Simulation summary

r2SCAN0 run on rhombohedral NiSnCl6 (nickel hexachlorostannate) (space group No. 146), at the lattice parameters of NiSnBr6 finished: calculated band gap = 4.73 eV
DFT (LDA) run on trigonal AlAs2B3N2 (space group No. 156), at the lattice parameters of B3AlN2P2 finished: calculated band gap = 0.00 eV
DFT (LDA) run on tetragonal hafnium zirconium sulfide HfZrS4 (space group No. 88) finished: calculated band gap = 0.83 eV
RPBE run on Ga3AlN4 (space group P-43m) finished: calculated band gap = 2.45 eV [measured: Al0.25Ga0.75N (alloy): optical gap 4.2 eV (film, nanostructure, 10 K, approximate absorption edge, waveguide layer in GaN quantum dot heterostructure, photoluminescence excitation)]